First-principles data

1. the reaction CHCCHCCH* → CHCCHCC* + H* on Al/Ir-terminated IrAl(110): harmonic transition-state theory on RPBE//rev-vdW-DF2 (remark: a much lower path may exist) log10(k$_1$/s⁻¹), forward step, T = 200 °C 1.5, log10(k$_1$/s⁻¹), forward step, T = 300 °C 3.6, log10(k$_1$/s⁻¹), forward step, T = 400 °C 5.2, lg(k$_{rev}$/s⁻¹) at 300 °C, site-normalised, unit coverages 2.9
2. reaction SiI* → I* + Si* on Mo/Si-terminated tetragonal MoSi2(110): harmonic transition-state theory on rev-vdW-DF2 (remark: this method missed its lab check on barriers; no saddle, as the path falls straight to the products) log10(k$_1$/s⁻¹), forward step, T = 200 °C 11.9, log10(k$_1$/s⁻¹), forward step, T = 300 °C 12.0, log10(k$_1$/s⁻¹), forward step, T = 400 °C 12.0, lg(k$_{rev}$/s⁻¹) at 300 °C, site-normalised, unit coverages 8.8
3. surface dissociation step SiCl$_2$I$_2$* + * → SiCl$_2$I* + I* on Co/Si-terminated CoSi(100): harmonic transition-state theory on optB88-vdW//rev-vdW-DF2 (remark: the same calculation in rev-vdW-DF2 missed its lab check on barriers; an adsorbed state has a lower form, perhaps behind a barrier) log10(k$_1$/s⁻¹), forward step, T = 200 °C 11.7, log10(k$_1$/s⁻¹), forward step, T = 300 °C 11.9, log10(k$_1$/s⁻¹), forward step, T = 400 °C 12.0
4. surface reaction IrCl(ads) → Ir(ads) + Cl(ads) on Ir(111): harmonic transition-state theory on rev-vdW-DF2 (remark: this method missed its lab check on barriers) log10(k$_1$/s⁻¹), forward step, T = 200 °C 0.7, log10(k$_1$/s⁻¹), forward step, T = 300 °C 2.8, log10(k$_1$/s⁻¹), forward step, T = 400 °C 4.2, lg(k$_{rev}$/s⁻¹) at 300 °C, site-normalised, unit coverages 10.8
5. reaction of adsorbed TiI4 with adsorbed AlCl3 to give adsorbed AlCl3I and adsorbed TiI3 on Al-terminated γ-TiAl(110): harmonic transition-state theory on rev-vdW-DF2 (remark: this method missed its lab check on barriers; an adsorbed state has a lower form, perhaps behind a barrier; DFT didn't follow the whole path) log10 of the forward rate constant in site⁻¹ s⁻¹ at 200 °C and unit coverages 10.9, log10 of the forward rate constant in site⁻¹ s⁻¹ at 300 °C and unit coverages 11.1, log10 of the forward rate constant in site⁻¹ s⁻¹ at 400 °C and unit coverages 11.2
6. Al–ligand bond cleavage in Al(N(CH$_3$)$_3$)* to give Al* + N(CH$_3$)$_3$* on Rh(111): harmonic transition-state theory on RPBE//rev-vdW-DF2 log10(k$_1$/s⁻¹), forward step, T = 200 °C 1.4, log10(k$_1$/s⁻¹), forward step, T = 300 °C 3.5, log10(k$_1$/s⁻¹), forward step, T = 400 °C 5.0, lg(k$_{rev}$/s⁻¹) at 300 °C, site-normalised, unit coverages 11.6
7. reaction CH$_3$C(CH$_2$)CH$_2$* + O* → CH$_3$C(CH)CH$_2$* + OH* on the Mo(110) surface: harmonic transition-state theory on optB88-vdW//rev-vdW-DF2 (remark: the same calculation in rev-vdW-DF2 missed its lab check on barriers) log10 of the forward rate constant in site⁻¹ s⁻¹ at 200 °C and unit coverages -1.1, log10 of the forward rate constant in site⁻¹ s⁻¹ at 300 °C and unit coverages 1.4, log10 of the forward rate constant in site⁻¹ s⁻¹ at 400 °C and unit coverages 3.1, lg(k$_{rev}$/s⁻¹) at 300 °C, site-normalised, unit coverages 7.8
8. H$_2$O* + Cl* → HCl* + OH* on Al-terminated θ-CuAl$_2$(001): harmonic transition-state theory on rev-vdW-DF2 (remark: this method missed its lab check on barriers; a lower minimum lies just before the saddle) log10 of the forward rate constant in site⁻¹ s⁻¹ at 200 °C and unit coverages 7.1, log10 of the forward rate constant in site⁻¹ s⁻¹ at 300 °C and unit coverages 7.9, log10 of the forward rate constant in site⁻¹ s⁻¹ at 400 °C and unit coverages 8.5
9. decomposition of adsorbed CHNH$_2$ to adsorbed NH$_2$ and adsorbed CH on Al/Co-terminated CoAl(110): harmonic transition-state theory on r2SCAN+rVV10//rev-vdW-DF2 (remark: the same calculation in rev-vdW-DF2 missed its lab check on barriers; the slab's lower magnetic state isn't used) log10(k$_1$/s⁻¹), forward step, T = 200 °C 6.9, log10(k$_1$/s⁻¹), forward step, T = 300 °C 8.1, log10(k$_1$/s⁻¹), forward step, T = 400 °C 9.0, lg(k$_{rev}$/s⁻¹) at 300 °C, site-normalised, unit coverages 1.2
10. dissociation of H from adsorbed BHOC(CH$_3$)(CHC(CH$_3$)(O)), leaving BOC(CH$_3$)(CHC(CH$_3$)(O))* with H* also adsorbed, at Cu(111): harmonic transition-state theory on RPBE//rev-vdW-DF2 log10(k$_1$/s⁻¹), forward step, T = 200 °C 12.1, log10(k$_1$/s⁻¹), forward step, T = 300 °C 12.4, log10(k$_1$/s⁻¹), forward step, T = 400 °C 12.5, lg(k$_{rev}$/s⁻¹) at 300 °C, site-normalised, unit coverages 9.3
11. elementary step H$_2$* → 2 H* on CoSi$_2$(110) with mixed Co/Si termination: harmonic transition-state theory on RPBE//rev-vdW-DF2 log10(k$_1$/s⁻¹), forward step, T = 200 °C 11.8, log10(k$_1$/s⁻¹), forward step, T = 300 °C 12.1, log10(k$_1$/s⁻¹), forward step, T = 400 °C 12.3, lg(k$_{rev}$/s⁻¹) at 300 °C, site-normalised, unit coverages 11.7, log10 of the reaction probability per gas-surface collision at 300 °C -1.2
12. H dissociation step AlH(N(CH$_3$)$_3$)(ad) → Al(N(CH$_3$)$_3$)(ad) + H(ad) on the Al/Sc-terminated Al$_3$Sc(111) slab: harmonic transition-state theory on optB88-vdW//rev-vdW-DF2 (remark: the same calculation in rev-vdW-DF2 missed its lab check on barriers) log10(k$_1$/s⁻¹), forward step, T = 200 °C 10.1, log10(k$_1$/s⁻¹), forward step, T = 300 °C 10.6, log10(k$_1$/s⁻¹), forward step, T = 400 °C 11.0, lg(k$_{rev}$/s⁻¹) at 300 °C, site-normalised, unit coverages 8.1
13. C2(ads) → 2 C(ads) on HfN(100) (Hf/N termination): harmonic transition-state theory on RPBE//rev-vdW-DF2 (remark: the program warned about an electronic state) log10(k$_1$/s⁻¹), forward step, T = 200 °C -21.0, log10(k$_1$/s⁻¹), forward step, T = 300 °C -15.2, log10(k$_1$/s⁻¹), forward step, T = 400 °C -11.1, lg(k$_{rev}$/s⁻¹) at 300 °C, site-normalised, unit coverages -0.5
14. reaction W((CH3)3CN)2(N(CH3)2)2* + O* → W((CH3)3CN)2(CH3NCH2)(N(CH3)2)* + OH* on W(110): harmonic transition-state theory on RPBE//rev-vdW-DF2 log10 of the forward rate constant in site⁻¹ s⁻¹ at 200 °C and unit coverages -7.3, log10 of the forward rate constant in site⁻¹ s⁻¹ at 300 °C and unit coverages -3.8, log10 of the forward rate constant in site⁻¹ s⁻¹ at 400 °C and unit coverages -1.3, lg(k$_{rev}$/s⁻¹) at 300 °C, site-normalised, unit coverages -2.3
15. the reaction SiH2N(CH3)2* → N(CH3)2* + SiH2* on Si-terminated MnP-type RhSi(011) (axes b < a < c): harmonic transition-state theory on RPBE//rev-vdW-DF2 log10(k$_1$/s⁻¹), forward step, T = 200 °C 8.3, log10(k$_1$/s⁻¹), forward step, T = 300 °C 9.3, log10(k$_1$/s⁻¹), forward step, T = 400 °C 9.9, lg(k$_{rev}$/s⁻¹) at 300 °C, site-normalised, unit coverages 10.1
16. SiClCH2CHCH2* ⟶ SiCH2CHCH2* + Cl* at the Si-terminated (011) facet of PtSi (lattice constants b < a < c): harmonic transition-state theory on r2SCAN+rVV10//rev-vdW-DF2 (remark: the same calculation in rev-vdW-DF2 missed its lab check on barriers; the barrier may be far too high, as the path may not begin at the reactant's lowest pose) log10(k$_1$/s⁻¹), forward step, T = 200 °C 6.4, log10(k$_1$/s⁻¹), forward step, T = 300 °C 7.5, log10(k$_1$/s⁻¹), forward step, T = 400 °C 8.3, lg(k$_{rev}$/s⁻¹) at 300 °C, site-normalised, unit coverages 5.0
17. reaction Ru(tmm)(CO)3* + O* → Ru(CH2C(CH)CH2)(CO)3* + OH* on Ru(10-11), tmm: trimethylenemethane: harmonic transition-state theory on r2SCAN+rVV10//rev-vdW-DF2 (remark: the same calculation in rev-vdW-DF2 missed its lab check on barriers) log10 of the forward rate constant in site⁻¹ s⁻¹ at 200 °C and unit coverages -0.4, log10 of the forward rate constant in site⁻¹ s⁻¹ at 300 °C and unit coverages 2.0, log10 of the forward rate constant in site⁻¹ s⁻¹ at 400 °C and unit coverages 3.7, lg(k$_{rev}$/s⁻¹) at 300 °C, site-normalised, unit coverages -0.5
18. the reaction Ta((CH3)3CNH)(NH3)* → Ta(NH3)* + (CH3)3CNH* on N-terminated ε-TaN(10-11): harmonic transition-state theory on RPBE//rev-vdW-DF2 log10(k$_1$/s⁻¹), forward step, T = 200 °C 3.8, log10(k$_1$/s⁻¹), forward step, T = 300 °C 5.4, log10(k$_1$/s⁻¹), forward step, T = 400 °C 6.6, lg(k$_{rev}$/s⁻¹) at 300 °C, site-normalised, unit coverages 4.5
19. CH$_2$C(CH$_2$)NC(CH$_2$)N* → CH$_2$C(CH$_2$)N* + CH$_2$CN* on Ni-terminated δ-Ni$_2$Si(100) (lattice parameters b < a < c): harmonic transition-state theory on rev-vdW-DF2 (remark: this method missed its lab check on barriers) log10(k$_1$/s⁻¹), forward step, T = 200 °C 3.2, log10(k$_1$/s⁻¹), forward step, T = 300 °C 5.1, log10(k$_1$/s⁻¹), forward step, T = 400 °C 6.4, lg(k$_{rev}$/s⁻¹) at 300 °C, site-normalised, unit coverages -1.1
20. the reaction MoO(NH3)Cl3* → MoO(NH2)Cl3* + H* on Mo/N-terminated β-Mo2N(001): harmonic transition-state theory on RPBE//rev-vdW-DF2 log10(k$_1$/s⁻¹), forward step, T = 200 °C -1.3, log10(k$_1$/s⁻¹), forward step, T = 300 °C 1.1, log10(k$_1$/s⁻¹), forward step, T = 400 °C 2.8, lg(k$_{rev}$/s⁻¹) at 300 °C, site-normalised, unit coverages -0.5
21. decomposition of adsorbed AlH(CH$_2$CHCH$_2$) to adsorbed AlH and adsorbed CH$_2$CHCH$_2$ on Al/Rh-terminated RhAl(110): harmonic transition-state theory on optB88-vdW//rev-vdW-DF2 (remark: the same calculation in rev-vdW-DF2 missed its lab check on barriers) log10(k$_1$/s⁻¹), forward step, T = 200 °C 1.7, log10(k$_1$/s⁻¹), forward step, T = 300 °C 3.4, log10(k$_1$/s⁻¹), forward step, T = 400 °C 4.6, lg(k$_{rev}$/s⁻¹) at 300 °C, site-normalised, unit coverages 4.3
22. SiIN(CH$_3$)$_2$* dissociation to N(CH$_3$)$_2$* + SiI* on Mo$_3$Si(110)-Si: harmonic transition-state theory on RPBE//rev-vdW-DF2 log10(k$_1$/s⁻¹), forward step, T = 200 °C 7.6, log10(k$_1$/s⁻¹), forward step, T = 300 °C 8.7, log10(k$_1$/s⁻¹), forward step, T = 400 °C 9.5, lg(k$_{rev}$/s⁻¹) at 300 °C, site-normalised, unit coverages 9.6
23. N(CH$_3$)$_2$ loss from AlH(N(CH$_3$)$_2$)* to give AlH* + N(CH$_3$)$_2$* on Al$_3$Ta(110) (Al-terminated): harmonic transition-state theory on rev-vdW-DF2 (remark: this method missed its lab check on barriers) log10(k$_1$/s⁻¹), forward step, T = 200 °C 2.7, log10(k$_1$/s⁻¹), forward step, T = 300 °C 4.5, log10(k$_1$/s⁻¹), forward step, T = 400 °C 5.7, lg(k$_{rev}$/s⁻¹) at 300 °C, site-normalised, unit coverages 8.9
24. the reaction SiF3I* → SiF3* + I* on Ni/Si-terminated NiSi(111): harmonic transition-state theory on optB88-vdW//rev-vdW-DF2 (remark: the same calculation in rev-vdW-DF2 missed its lab check on barriers) log10(k$_1$/s⁻¹), forward step, T = 200 °C 8.9, log10(k$_1$/s⁻¹), forward step, T = 300 °C 9.5, log10(k$_1$/s⁻¹), forward step, T = 400 °C 9.9, lg(k$_{rev}$/s⁻¹) at 300 °C, site-normalised, unit coverages -3.8, log10 of the reaction probability per gas-surface collision at 300 °C -2.9